{"formula": "La2Zn", "sg": "I4/mmm", "xc": "r2SCAN meta-GGA", "average net Bader charge per La atom [e]": 0.66, "average net Bader charge per Zn atom [e]": -1.31}
{"formula": "Ba8PdAu2N", "sg": "Cmmm", "xc": "r2SCAN meta-GGA", "average net Bader charge per Ba atom [e]": 0.87, "average net Bader charge per Pd atom [e]": -1.86, "average net Bader charge per Au atom [e]": -1.61, "average net Bader charge per N atom [e]": -1.89}
{"formula": "Cs2LiNiI6", "sg": "P-3m1", "xc": "r2SCAN+U+rVV10", "average net Bader charge per Cs atom [e]": 0.83, "average net Bader charge per Li atom [e]": 0.90, "average net Bader charge per Ni atom [e]": 0.76, "average net Bader charge per I atom [e]": -0.55}
{"formula": "V6Mo5Ge", "sg": "Immm", "xc": "r2SCAN meta-GGA", "average net Bader charge per V atom [e]": 0.69, "average net Bader charge per Mo atom [e]": -0.62, "average net Bader charge per Ge atom [e]": -1.04}
{"formula": "V3Ru3Si2", "sg": "R3m", "xc": "r2SCAN meta-GGA", "average net Bader charge per V atom [e]": 0.92, "average net Bader charge per Ru atom [e]": -0.93, "average net Bader charge per Si atom [e]": 0.01}
{"formula": "LaMg3Ni2", "sg": "C2/m", "xc": "r2SCAN meta-GGA", "average net Bader charge per La atom [e]": 1.25, "average net Bader charge per Mg atom [e]": 1.29, "average net Bader charge per Ni atom [e]": -2.56}
{"formula": "MgFe2Mo2O8Cl2", "sg": "C2/m", "xc": "r2SCAN+U", "average net Bader charge per Mg atom [e]": 1.76, "average net Bader charge per Fe atom [e]": 1.52, "average net Bader charge per Mo atom [e]": 2.80, "average net Bader charge per O atom [e]": -1.11, "average net Bader charge per Cl atom [e]": -0.78}
{"formula": "BaAlSiH", "sg": "P3m1", "xc": "r2SCAN meta-GGA", "average net Bader charge per Ba atom [e]": 1.30, "average net Bader charge per Al atom [e]": 1.79, "average net Bader charge per Si atom [e]": -2.28, "average net Bader charge per H atom [e]": -0.81}